DFT results

At the r2SCAN+D3(BJ) level, BaCaAg4S4 (space group C2/m) (remark: doubtful: it includes the strain energy of another functional's geometry) shows an energy of mixing from CaAg2S2 and BaAg2S2 in the P-3m1 structure of 24.04 meV/atom.